A Si–Zr defect pair (Si$_{\mathrm{Al}}$–Zr$_{\mathrm{Al}}$) in corundum (Al$_{2}$O$_{3}$) (charge +1, spin 1/2, about C1 symmetry, nucleus: Al with 6 O at 1.84 to 1.98 Å, 3.57 Å from the atom with the most spin) was studied in DFT-HSE06 (remark: this charge is never the stable one; the sign means little, as η is near 1), where its ²⁷Al nuclear quadrupole coupling constant (NQCC) equals -2.61 MHz and its EFG asymmetry parameter η equals 0.92. A Li–S defect pair (Li$_{\mathrm{Al}}$–S$_{\mathrm{N}}$) in wurtzite AlN (charge 0, spin 1/2, about Cs symmetry, nucleus: Al with 4 N at 1.87 to 1.90 Å, 1.9 Å from the atom with the most spin, mean of 2 alike) was studied in PBEsol on HSE06 geometries, where its ²⁷Al nuclear quadrupole coupling constant (NQCC) equals 5.01 MHz and its N↑ − N↓ in the atom's Voronoi cell equals 0.000 electrons.